DFT results

| Formula | Space group | System | Theory | Remark | Result |
|---|---|---|---|---|---|
| Ga2O3 (amorphous) | - | O vacancy (charge +1; the missing O was bonded to 3 Ga; nearest metals Ga at 1.9 Å, Ga at 2.2 Å, Ga at 3.1 Å, Ga at 3.1 Å and Ga at 3.2 Å) | r2SCAN meta-GGA | not checked against measurements; a learned potential made the glass; this form is never the stable one in HSE06 | standard deviation of the full EPR spectrum due to In, Ga and H hyperfine splittings 51.0 mT; standard deviation σ of the entire In, Ga and H hyperfine pattern in ESR after removing the nucleus with the largest contribution 32.3 mT; PR_spin (fraction of cell, ≈180 atoms) 0.054 |
| 4H-SiC | P63mc | Be on C's site, 4H polytype, charge +1, spin 3/2, on the quasi-cubic site of C, about C3v symmetry, nucleus: Si with 4 C at 1.87 to 1.90 Å, 4.76 Å from the atom with the most spin, mean of 3 alike | r2SCAN on HSE06 geometries | this charge is never the stable one | Voronoi atomic spin population ρ 0.017 electrons |
| InP | - | carbon–cadmium defect pair (C(P)–Cd(In)), charge -1, spin 1/2, about C3v symmetry, nucleus: Cd with 3 P at 2.56 Å and 1 C at 2.67 Å, part of the defect, 2.67 Å from the atom with the most spin | HSE06 hybrid DFT | the isotropic part lacks core polarization | principal component of the ¹¹¹Cd A tensor smallest in absolute value 72.9 MHz; intermediate-magnitude principal value of the ¹¹¹Cd hyperfine tensor 181 MHz; principal component of the ¹¹¹Cd A tensor largest in absolute value 181 MHz |
| SiO2 | - | recoiling Si atom, α-quartz structure, bonded to 4 O, 180-atom cell at 0 K, kicked along [0.27 -1 0.73 -0.64], 49° from pointing at a bonded neighbour, on a line that passes 1.2 Å from the O atom 3.3 Å ahead, one trajectory after a recoil of 35.7 eV | r2SCAN molecular dynamics | - | time of maximum E_pot 56.2 fs; distance of the primary knock-on atom (PKA) from its initial position when the potential energy is highest 3.71 Å; minimum O–O distance reached in the cell 2.17 Å; O–Si distance of closest approach in the simulation cell 1.34 Å; minimum Si–Si distance reached in the cell 2.17 Å |
| corundum (Al2O3) | - | technetium on the aluminum site, charge -1, spin 1/2, about C3 symmetry, nucleus: O with 3 Al at 1.81 to 1.98 Å and 1 Tc at 2.10 Å, 2.1 Å from the atom with the most spin, mean of 3 alike | DD-PBE0 on HSE06 geometries | - | isotropic hyperfine interaction with the oxygen-17 nucleus -0.27 MHz; axial component of the ¹⁷O hyperfine tensor, (A∥ − A_iso)/2 -3.23 MHz; ¹⁷O NQCC 2.46 MHz; Voronoi atomic spin population ρ 0.022 electrons |
| product complex of the gas-phase protolysis RuCp2 + CH3C(O)OH → Ru(CH3C(O)O)Cp + CpH | - | singlet | PW6B95-D3(BJ)//ωB97X-D3(BJ) | not checked against measurements | enthalpy minus the summed enthalpies of the isolated reactants, all at 298 K 101.6 kJ/mol |
| gas-phase formation of MoH3Cl2 and BH2Cl from MoH2Cl3 and BH3 via ligand exchange | - | - | ωB97X-D3(BJ) | - | Mo-H distance (new bond, first product) 1.65 Å; MBO(Mo–H) for the new bond in the first product 0.95; Hirshfeld charge of Mo in the first product 0.53 e |
| hydroxylated m-HfO2(-111) with 2.3 terminal and 2.3 bridging OH groups per nm² | - | band of the antisymmetric Hf-O stretch of O bonded to three Hf and Ru (mixed with the Hf-O stretch of O bonded to two Hf and Ru; the lower in wavenumber of 2 such; 2 modes per cell) at the reacting site after the step O-H* + RuCp2 → O-Ru(C5H5)* + CpH, 1.3 nm² cell | rev-vdW-DF2 | not checked against measurements; the product may have lower forms | infrared intensity per cell for polarization perpendicular to the surface 14 km/mol |
| decomposition of CH3CH2OH* into CH3CHOH* and H* over Rh(111) with MeCp preadsorbed at 1.9 × 10¹⁴ cm⁻² | - | 1.57 nm² cell | rev-vdW-DF2 | not checked against measurements | reaction energy relative to isolated adsorbed species, without coadsorbate interactions -0.09 eV |
| a single Ni adatom on Ru(10-10) | - | - | transition-state theory on r2SCAN+rVV10 with PBEsol's prefactor | this method missed its lab check on barriers; the slab's magnetism may be an artefact | site-to-site jump frequency per path along the easiest direction at 25 °C 810000 s⁻¹; site-to-site jump frequency per path along the easiest direction at 100 °C 1.8e+07 s⁻¹; site-to-site jump frequency per path along the easiest direction at 250 °C 6.4e+08 s⁻¹; site-to-site jump frequency per path along the easiest direction at 400 °C 4.6e+09 s⁻¹ |
| P-3m1 hexagonal La2O3 (0001) film, free-standing, 6 cation layers | - | indexed on a 3.9 × 3.9 × 6.1 Å cell, 2×2 cell, bare, doped with 1 Lu for La per 53 Å² cell, dopants in the outermost cation layer | r2SCAN on r2SCAN+rVV10 geometries | not checked against measurements | solution energy (taking up bixbyite Lu2O3 and giving off hexagonal La2O3) 1.129 eV per Lu; change in vacuum-level offset upon doping (face nearer the dopants minus far face) -0.19 eV |
| H-passivated Ge(001)-(2×1) | - | reaction GeCl4(g) + H* → GeCl3* + HCl(g) (exchange with a surface group; the two bonds swap partners) at a surface Sn atom next to Ge, 2.56 nm² cell | ωB97M-V//r2SCAN+rVV10 | not checked against measurements | reaction energy from separated reactants to separated products -0.57 eV |
| amorphous In-Ga-O with In:Ga = 3:1 | - | O atom (bonded to 3 In and 1 Ga; 3.78 Å from the defect) at an O vacancy holding one H (charge -1; as H on metal; the missing O was bonded to 3 In and 1 Ga; nearest metals In at 1.9 Å, In at 2.0 Å, Ga at 2.1 Å, In at 2.7 Å and Ga at 3.7 Å) | HSE06 on r2SCAN geometries | such values missed their lab check; a learned potential made the glass; it may ionize in a larger cell; metals trap two of the electrons, and in HSE06 such forms are almost never as stable as charge +1 | electric quadrupole coupling constant C_Q of the O-17 nucleus -2.17 MHz |
| beta-Si3N4 | #176 | boron–silicon defect pair (B(Si)–Si(N)), on the N site with 3 Si neighbours at a mean 1.73 Å, net spin 0 μB at charge 0 and 1 μB at charge -1 | HSE06 hybrid DFT | the same atoms are lower as another defect; one charge is never the lowest (negative U); other motions may carry the capture; such barriers missed their lab check, and real ones can be far lower | Marcus-theory energy barrier to hole capture, initial charge -1 1.75 eV |
| amorphous Ga-Zn-O with Ga:Zn = 1:1 | - | Ga atom (with a share of the trapped electrons; neighbours O at 1.84, 1.89 and 1.94 Å; nearest metal Ga at 2.47 Å; 4.33 Å from the defect) at interstitial H (charge -1; as a hydroxyl; nearest metals Zn at 2.4 Å, Zn at 2.5 Å, Ga at 2.6 Å, Zn at 2.7 Å and Ga at 2.9 Å) | r2SCAN meta-GGA | not checked against measurements; a learned potential made the glass; metals trap two of the electrons; without the cell's charged background, about 0.2 eV higher per unit of positive charge; with the core hole its sign may differ | Ga 1s binding energy shift in the initial-state approximation, relative to the Ga mean in the pristine film -0.24 eV; defect-induced initial-state shift in the Ga 1s binding energy of the same atom -0.19 eV |
| monoclinic ZrO2 | #14 | silicon–titanium defect pair (Si(Zr)–Ti(Zr)), in its lowest form at each charge | HSE06 hybrid DFT | the supercell may bias an open shell's anisotropy; not checked against measurements | strain derivative of the defect formation energy, dE_f/dε, for biaxial tension in the (001) plane, q = -1, E_F at the VBM 134 meV/%; rate of change of formation energy with axial tensile strain, stress applied along [100] only, charge -1, electron chemical potential at the valence band maximum 8 meV/% |
| a rearranged form of fluorinated wurtzite ZnO(10-10), with F, after replacing 2.2 O per nm² by 2 F each | - | 1.34 nm² cell | r2SCAN+rVV10 | a rebuilt layer, which a real surface needn't reach | modification-induced vacuum level shift, measured against the potential deep inside the slab 0.06 eV |
| SiO2 on Si0.75Ge0.25(001) strained to the silicon lattice | - | Si dangling bond (backed by two Si and one Ge, a centre of the Pb family) with B in place of the Si near the interface, 0.9 Å into the Si0.75Ge0.25 from interface 1 | HISS | one site in one model; the same calculation in HSE06 missed its lab check | 0/-1 trap level above the Si0.75Ge0.25 valence band edge 1.12 eV |
| amorphous phase of In-Ga-Zn-O with 1:3:6 cation stoichiometry | - | H atom (of a hydroxyl; nearest O at 1.001 and 1.66 Å; its O has Ga at 1.87 Å (which has 4 O), Zn at 2.00 Å (4 O)) at interstitial H (charge -1; as a hydroxyl; nearest metals Ga at 2.5 Å, Zn at 2.5 Å, In at 3.0 Å, In at 3.0 Å and Ga at 3.0 Å) | HSE06 on r2SCAN geometries | such values missed their lab check, which had only other elements; a learned potential made the glass; it may ionize in a larger cell; metals trap two of the electrons, and in HSE06 such forms are almost never as stable as charge +1 | ²H NMR quadrupolar coupling parameter C_Q 0.193 MHz; quadrupolar asymmetry parameter η_Q 0.06 |
| hydroxylated bixbyite In2O3(111), with 3.4 bridging OH per nm² | - | reaction O-InMe2* + O3 → O-InMe(OOOMe)* (oxidant's insertion; following O-H* + InMe3 → O-InMe2* + CH4; the grafted In is bonded to one O and one OH of the surface), 1.78 nm² cell | ωB97M-V//r2SCAN+rVV10 | not checked against measurements; a barrierless path may exist; one determinant describes ozone poorly; the saddle may be that of another motion; the surface has already gained unpaired spins | E_a from the adsorbed state 0.14 eV |
| CuAu-I GaAlAs2 | - | interstitial silicon, an ordered alloy | HSE06 hybrid DFT | a lower state may be missing; a charge may not be stable; a further charge may be stable; this method missed its lab check | minimum stable charge state -2 e |
| HCO on Ir(111) in the presence of preadsorbed acac (1.9 ligands/nm²) | - | 1.61 nm² cell, acac: acetylacetonate | optB88-vdW//rev-vdW-DF2 | the same calculation in rev-vdW-DF2 missed its lab check on clean surfaces; the clean surface's cell may differ in width | ΔE_ads relative to the clean surface (positive = weaker adsorption) -0.04 eV |
| amorphous In-Ga-O with In:Ga = 1:1 | - | Ga atom (with a share of the trapped electrons; neighbours O at 1.90, 1.90, 1.93 and 1.95 Å; nearest metal In at 2.96 Å; 1.85 Å from the defect) at an O vacancy (charge 0; the missing O was bonded to 3 In and 1 Ga; nearest metals In at 1.7 Å, Ga at 1.8 Å, In at 2.2 Å, In at 2.6 Å and Ga at 3.0 Å) | r2SCAN meta-GGA | not checked against measurements; a learned potential made the glass; with the core hole its sign may differ | Ga 1s binding energy shift in the initial-state approximation, relative to the Ga mean in the pristine film 0.07 eV; defect-induced initial-state shift in the Ga 1s binding energy of the same atom 0.30 eV |
| InGaZnO4 | #10 | fluorine–tungsten defect pair (F(O)–W(In)), with its cations ordered, on the In site with 6 O neighbours at a mean 2.19 Å and the O site with 1 Ga + 3 In neighbours at a mean 2.15 Å, net spin 1 μB at charge +3 and 2 μB at charge +2 | HSE06 hybrid DFT | the pair isn't bound at some charges; from an extrapolated curve; such values missed their lab check | relaxation energy in charge state +2, from the equilibrium geometry of charge state +3 1.01 eV; S (q = +2, from the q = +3 geometry) 37 |